According to DFT-r2SCAN, ZrAl8C7 in R-3m (remark: without LO-TO splitting) has a highest zone-center phonon frequency of 877 cm⁻¹.